crystal	symmetry	functional	remark	energy of formation [eV per atom]
Ca2 Ru1	Fm-3m	r2SCAN	-	0.46
Ga1 In1 S2	C2/c	LDA	-	-0.65
B2 Ir1 Rh1 Sr1	I-4m2	PBEsol	-	-0.54
Ca1 Lu1 Se1 Te1	R3m	PET-OMat-S (machine-learned potential)	-	-1.57
N1 Zr2	P-3m1	LDA	doubtful: it includes the strain energy of another functional's geometry	-1.49
Mo2 N1 Sn1	R3m	OFR2	-	-0.08
N4 Nb2 Ru1 Ta1	P3m1	PET-MAD-S 1.6 (machine-learned potential)	-	-0.79
Hf2 O8 Si1 Sn1	C2/m	LDA	-	-3.10
MoAs2	P-6m2	RPA@r2SCAN	-	-0.21
Ge2 W1 Zr1	P-6m2	r2SCAN	-	-0.09
MgYAl	P63/mmc	MACE-MPA-0 (machine-learned potential)	-	-0.30
Al2 Ga3 N4 P1	Cm	LDA	doubtful: it includes the strain energy of another functional's geometry	-0.96